{"compound": "Na₃Cd₂FeO₆", "space_group": "C2/m, no. 12", "method": "r2SCAN+U", "hole eff. mass (b direction) [m_e]": 3.8, "hole effective mass along [100] [m_e]": 4.0, "out-of-plane hole effective mass (⊥ ab) [m_e]": 14}
{"compound": "AuRhO2", "space_group": "P63/mmc", "method": "DFT (r2SCAN)", "hole eff. mass (ab plane) [m_e]": 2.4, "effective hole mass along the crystallographic c axis [m_e]": 8.2}